Calculations on ordered CdIn<sub>0.5</sub>Al<sub>1.5</sub>O<sub>4</sub> in Cm (+4.5% biaxial strain in the (001) plane, other dimensions held) with PBE yield an electron effective mass m* of 0.22 m0. With PBEsol, we obtain for AlGaInScSe<sub>6</sub> in R3 an electron effective mass m* of 0.28 m0. Calculations on ZnInAlO4 in Imma (-3% uniaxial strain along [010]) with r2SCAN yield an electron effective mass m* of 0.28 m0. With PBEsol, we obtain for Bi<sub>3</sub>LaO<sub>8</sub> in Cm (+1.5% biaxial strain in the (100) plane) an electron effective mass m* of 1.79 m0. Calculations on 6H-CSi (+3% uniaxial strain along [0001]) with r2SCAN+D3(BJ) (remark: doubtful: the k-points may have missed a band edge, or a crossing of bands) yield an electron effective mass m* of 0.64 m0. As measured, unstrained CSi (6H, P63mc) has an electron mass of 0.61 m_e. With r2SCAN, we obtain for stishovite (O<sub>2</sub>Si) (+6.75% shear strain between [001] and [110]) an electron effective mass m* of 0.42 m0. In the lab, O2Si (amorphous) shows an electron mass of 0.5 m_e (film, tunnelling effective mass, thermally grown thin oxide, Fowler-Nordheim tunnelling). With PBEsol, we obtain for Al<sub>2</sub>As<sub>3</sub>Ga in Imm2 (+1% biaxial strain in the (001) plane) (remark: doubtful) an electron effective mass m* of 0.08 m0. With PBE, we obtain for BaSrTi2O6 in R3m (-2.4% biaxial strain in the (0001) plane, other dimensions held) an electron effective mass m* of 0.77 m0. Calculations on Cs2AgYF6 in Fm-3m with r2SCAN yield an electron effective mass m* of 0.54 m0. Calculations on O<sub>6</sub>Pb<sub>2</sub>SnZr in P4mm (-3.6% uniaxial strain along [001]) with PBEsol yield an electron effective mass m* of 0.32 m0. With LDA, we obtain for CdCs<sub>2</sub>O<sub>6</sub>SSe in R3m (at 3 GPa) an electron effective mass m* of 0.64 m0. With PBEsol, we obtain for BiK<sub>2</sub>NbO<sub>6</sub> in R3 (remark: doubtful) an electron effective mass m* of 0.65 m0. With mBJ, we obtain for SnGe3O8 in C2/m an electron effective mass m* of 0.30 m0. With PBEsol, we obtain for Sc3GaO6 in R3 an electron effective mass m* of 0.74 m0. Calculations on Cs2NaInCl6 in Fm-3m (+0.8% biaxial strain in the (001) plane) with GLLB-SC yield an electron effective mass m* of 0.57 m0. Calculations on ordered W<sub>0.75</sub>Mo<sub>0.25</sub>O<sub>3</sub> in Pmm2 with PBE (remark: doubtful) yield an electron effective mass m* of 0.24 m0. With PBE, we obtain for cubic Br<sub>3</sub>CsSn (+2% uniaxial strain along [110]) an electron effective mass m* of 0.15 m0. With r2SCAN, we obtain for AsO<sub>8</sub>PSc<sub>2</sub> in I-4m2 (+1.5% biaxial strain in the (001) plane) an electron effective mass m* of 0.90 m0. With r2SCAN, we obtain for jadeite (NaAlSi2O6) in C2/c (+1.5% biaxial strain in the (001) plane) an electron effective mass m* of 0.44 m0. With optB86b-vdW, we obtain for Ta2O5 in C2/m (-1% biaxial strain in the (100) plane) an electron effective mass m* of 0.77 m0. Calculations on ordered Ge<sub>0.25</sub>Si<sub>0.75</sub>O<sub>2</sub> in C2/m (at 6 GPa) with PBEsol yield an electron effective mass m* of 0.47 m0. With PBE+D3(BJ), we obtain for Hf<sub>3</sub>S<sub>4</sub>Se<sub>2</sub> in Cm (+1% biaxial strain in the (010) plane, other dimensions held) (remark: doubtful) an electron effective mass m* of 0.52 m0. Calculations on aluminum trichloride in C2/m, No. 12 (biaxially strained by +2.4% in the (001) plane) with PBE+D3 yield an electron effective mass m* of 0.57 m0. Calculations on ordered Sn<sub>0.375</sub>Si<sub>0.625</sub> in P-43m with r2SCAN yield an electron effective mass m* of 0.18 m0. With PBE, we obtain for ordered Na<sub>0.5</sub>Li<sub>0.5</sub>S in P-6m2 an electron effective mass m* of 0.54 m0. With PBE, we obtain for Ag<sub>2</sub>PbSe<sub>4</sub>Sn in I-4 (+3.38% shear strain between [110] and [001]) (remark: doubtful) an electron effective mass m* of 0.41 m0. With PBEsol, we obtain for Al<sub>3</sub>AsP<sub>2</sub> in Pmm2 an electron effective mass m* of 0.30 m0. Calculations on zinc-blende CdS in F-43m with LDA yield an electron effective mass m* of 0.09 m0. Measurements on CdS (phase not stated) find an electron mass of 0.21 m_e (averaged effective mass). Calculations on Al<sub>2</sub>Ga<sub>2</sub>GeO<sub>8</sub> in C2/m (+0.5% uniaxial strain along [010]) with r2SCAN+rVV10 yield an electron effective mass m* of 0.35 m0. With PBEsol, we obtain for GaNbC2 in P63mc (remark: doubtful: the gap is so narrow that the bands may be inverted) an electron effective mass m* of 0.41 m0. Calculations on ordered ZrSn<sub>0.5</sub>Ge<sub>0.5</sub>O<sub>4</sub> in Cmm2 with LDA yield an electron effective mass m* of 0.68 m0. Calculations on ordered In<sub>0.5</sub>Ga<sub>1.5</sub>O<sub>3</sub> in R3 (-0.75% uniaxial strain along [0001]) with PBEsol yield an electron effective mass m* of 0.20 m0.